When HfTi2IrAu2Al3 (space group Amm2) is calculated with r2SCAN, the DOS at the Fermi level (SOC included) is 0.53 per eV per atom.
We ran r2SCAN on PTeU (space group No. 139) and found that its DOS at the Fermi level (SOC included) is 0.31 per eV per atom.
We ran r2SCAN on FeMn2Pt5 (space group No. 65) and found that its DOS at the Fermi level (SOC included) is 0.44 per eV per atom and its cohesive energy with SOC is 5.10 eV/atom.
When Pd9ScTe2 (space group No. 123) is calculated with r2SCAN, the DOS at the Fermi level (SOC included) is 0.71 per eV per atom.
When FrTlAs (space group P-1) is calculated with r2SCAN+rVV10, the DOS at the Fermi level (SOC included) is 0.018 per eV per atom.
When TaRuRhGa (space group I-4m2) is calculated with r2SCAN, the DOS at the Fermi level (SOC included) is 0.26 per eV per atom.
We ran r2SCAN on Sr2PtAg3 (space group Cm) and found that its DOS at the Fermi level (SOC included) is 0.32 per eV per atom.
When GaMgRb2Sb2 (space group No. 72) is calculated with r2SCAN+rVV10, the DOS at the Fermi level (SOC included) is 0.12 per eV per atom.
We ran r2SCAN on Zr2W3Si4 (space group P21/c) and found that its DOS at the Fermi level (SOC included) is 0.53 per eV per atom and its cohesive energy with SOC is 6.38 eV/atom.
When In3Ga3Sn (space group R-3) is calculated with r2SCAN, the DOS at the Fermi level (SOC included) is 0.37 per eV per atom.
When AlTaV2 (space group No. 123) is calculated with r2SCAN, the DOS at the Fermi level (SOC included) is 0.25 per eV per atom and the cohesive energy with SOC is 5.35 eV/atom.
We ran r2SCAN on Al3Ca2CuPt4 (space group No. 115) and found that its DOS at the Fermi level (SOC included) is 0.38 per eV per atom and its cohesive energy with SOC is 4.89 eV/atom.
We ran r2SCAN on HfIn (space group P4/mmm) and found that its DOS at the Fermi level (SOC included) is 0.54 per eV per atom.
When Ir3MoZr4 (space group No. 139) is calculated with r2SCAN, the DOS at the Fermi level (SOC included) is 0.42 per eV per atom.
We ran r2SCAN on AlHfZr2 (space group No. 123) and found that its DOS at the Fermi level (SOC included) is 1.00 per eV per atom and its cohesive energy with SOC is 5.41 eV/atom.
When Se8TaZr3 (space group No. 166) is calculated with r2SCAN+rVV10, the DOS at the Fermi level (SOC included) is 0.34 per eV per atom.
We ran r2SCAN on Au3La2 (space group No. 63) and found that its DOS at the Fermi level (SOC included) is 0.76 per eV per atom.
We ran r2SCAN on C2InNb4Sn (space group No. 187) and found that its DOS at the Fermi level (SOC included) is 0.45 per eV per atom.
We ran r2SCAN on Ba3Ge2Sn4 (space group No. 12) and found that its DOS at the Fermi level (SOC included) is 0.03 per eV per atom.
When Au3La3Pt (space group No. 12) is calculated with r2SCAN, the DOS at the Fermi level (SOC included) is 0.61 per eV per atom.
When Ag2Au (space group I4/mmm) is calculated with r2SCAN, the DOS at the Fermi level (SOC included) is 0.25 per eV per atom.
We ran r2SCAN on Ga5SnSr5 (space group No. 187) and found that its DOS at the Fermi level (SOC included) is 0.35 per eV per atom.
We ran r2SCAN+rVV10 on Au4Ba2Bi3Sn (space group No. 115) and found that its DOS at the Fermi level (SOC included) is 0.32 per eV per atom.
We ran r2SCAN on AuCaCdIn (space group No. 36) and found that its DOS at the Fermi level (SOC included) is 0.38 per eV per atom.